Formula; System; Method; Remark; Binding energy (positive if bound) relative to 2 free F atoms (Fermi level at the VBM of amorphous InGaZnO4) [eV]; Binding energy (positive if bound) relative to 2 free F atoms (Fermi level at mid-gap of amorphous InGaZnO4) [eV]
O-vacancy defect with 2 added F near the interface of amorphous SiO2 on amorphous InGaZnO4, model 2; 6.6 Å into the amorphous InGaZnO4 from interface 1; DFT-r2SCAN; "one site in one model; a nearby site is lower; a lower state of another sort isn't counted; a lower structure may be missing; not checked against measurements"; 7.60; 9.11